Simulation summary

At the r²SCAN+rVV10 level, MoCl5 adsorbed on a full inhibitor layer of CF3COOH (bound by CF3COOH + NH2* → C2O2F3* + NH3; 3.4 per nm²) on a-Si₃N₄ surface bearing 4.3 NH₂ groups and 4.3 NH groups per nm² (supercell area of 1.16 nm²) (remark: not checked against measurements; one patch of a glass that a learned potential made; the slab has a lower form) shows an E_ads of the molecule (negative = bound) of -0.70 eV.
According to ωB97M-V//r²SCAN+rVV10, Hf(NO3)4 adsorbed on amorphous SiO₂ surface bearing 4.1 OH groups per nm² (supercell area of 1.45 nm²) (remark: not checked against measurements; one patch of a glass that a learned potential made; the slab has a lower form) has an E_ads of the molecule (negative = bound) of -1.60 eV.
At the rev-vdW-DF2//r²SCAN+rVV10 level, tetrakis(dimethylamido)hafnium adsorbed on a full inhibitor layer of methanesulfonic acid (bound by MeSO3H → CH3SO3* + ½ H2; 5.4 per nm²), less one molecule per cell, on bare copper(111) (supercell area of 1.48 nm²) (remark: not checked against measurements; the inhibitors move aside, over an unknown barrier; the reference layer relaxed to a lower form) shows an E_ads of the molecule (negative = bound) of -1.09 eV.
According to r²SCAN+rVV10, (2,4-dimethylpentadienyl)(ethylcyclopentadienyl)ruthenium adsorbed on a full inhibitor layer of butylphosphonic acid (bound by BuPO3H2 → PC4H10O3* + ½ H2; 5.7 per nm²) on bare ruthenium(0001) (supercell area of 1.57 nm²) (remark: not checked against measurements; the reference layer relaxed to a lower form) has an E_ads of the molecule (negative = bound) of -0.60 eV.
According to optB88-vdW//r²SCAN+rVV10, MoCl5 adsorbed on a full inhibitor layer of trimethoxy(propyl)silane (bound by Si(nPr)(OMe)3 → SiC5H13O2* + CH2O* + ½ H2; 2.0 per nm²), less one molecule per cell, on bare W(110) (1.48 nm² cell) (remark: not checked against measurements; its electronic state is in doubt; the reference layer relaxed to a lower form) has an E_ads of the molecule (negative = bound) of -6.22 eV.
At the HSE06-D3(BJ)//r²SCAN+rVV10 level, acetylacetone (enol) adsorbed on amorphous TiO₂ surface bearing 4.1 OH groups per nm² (supercell area of 1.46 nm²) (remark: not checked against measurements; one patch of a glass that a learned potential made) shows an E_ads of the molecule (negative = bound) of -1.18 eV.
At the r²SCAN+rVV10 level, MoF6 adsorbed on clean a-Al₂O₃ surface (supercell area of 1.11 nm²) (remark: one patch of a glass that a learned potential made; the adsorbed molecule has a nearly broken bond) shows an E_ads of the molecule (negative = bound) of -2.63 eV.
At the RPBE//r²SCAN+rVV10 level, butanethiol adsorbed on Mo(110) + (2×1)-O(3-fold hollow) at θ = 1/2 (supercell area of 1.12 nm²) (remark: not checked against measurements) shows an E_ads of the molecule (negative = bound) of 0.03 eV.
According to optB88-vdW//r²SCAN+rVV10, HfCl4 adsorbed on a full inhibitor layer of aniline (bound by aniline → C6H6N* + H*; 2.7 per nm²), less one molecule per cell, on bare NiSi(010), in the setting Pnma, whose b is the shortest axis (1.13 nm² cell) (remark: not checked against measurements; the slab has a lower form) has an E_ads of the molecule (negative = bound) of -1.36 eV.
According to r²SCAN+rVV10, MoO2Br2 adsorbed on a full inhibitor layer of aniline (bound by aniline → C6H6N* + ½ H2; 4.5 per nm²) on bare (100) face of TiN (supercell area of 1.78 nm²) (remark: not checked against measurements; it binds more strongly between the inhibitors; its electronic state is in doubt) has an E_ads of the molecule (negative = bound) of -0.44 eV.
According to r²SCAN+rVV10, MoO2Cl2 adsorbed on a full inhibitor layer of acetic acid (bound by AcOH + OH* → C2H3O2* + H2O; 6.7 per nm²) on amorphous HfO₂ surface bearing 6.7 OH groups per nm² (supercell area of 1.19 nm²) (remark: not checked against measurements; one patch of a glass that a learned potential made) has an E_ads of the molecule (negative = bound) of -1.10 eV.
According to ωB97M-V//r²SCAN+rVV10, HfCl4 adsorbed on a full inhibitor layer of trimethoxy(propyl)silane (bound by Si(nPr)(OMe)3 + H* → SiC5H13O2* + CH4O; 2.3 per nm²), less one molecule per cell, on hydroxylated m-ZrO₂(1̄11) with 4.5 bridging OH/nm² (supercell area of 1.33 nm²) (remark: not checked against measurements) has an E_ads of the molecule (negative = bound) of -3.52 eV.
According to ωB97M-V//r²SCAN+rVV10, SiHCl3 adsorbed on H–Si(110) (every top-layer Si singly H-terminated) (supercell area of 1.25 nm²) (remark: not checked against measurements) has an E_ads of the molecule (negative = bound) of -0.36 eV.
According to r²SCAN+rVV10, MoCl5 adsorbed on a full inhibitor layer of butanethiol (bound by BuSH + OH* → C4H9S* + H2O; 5.6 per nm²), less one molecule per cell, on Cu native-oxide surrogate, Cu₂O(100) with 5.6 bridging OH per square nanometer (supercell area of 1.43 nm²) (remark: not checked against measurements) has an E_ads of the molecule (negative = bound) of -1.71 eV.
At the rev-vdW-DF2//r²SCAN+rVV10 level, MoOCl4 adsorbed on amorphous MoO3 with 4.1 OH per nm² (a model of molybdenum's native oxide) (1.46 nm² cell) (remark: not checked against measurements; one patch of a glass that a learned potential made) shows an E_ads of the molecule (negative = bound) of -0.78 eV.
According to ωB97M-V//r²SCAN+rVV10, tricarbonyl(trimethylenemethane)ruthenium adsorbed on amorphous Si2N2O with 1.7 NH2, 3.4 OH and 3.4 NH per nm² (1.18 nm² cell) (remark: not checked against measurements; one patch of a glass that a learned potential made; the slab has a lower form) has an E_ads of the molecule (negative = bound) of -0.78 eV.